Within r2SCAN+rVV10, BaSr$_{2}$MgBr$_{8}$ in P2/m is found to have an average electron effective mass of 0.45 m_e.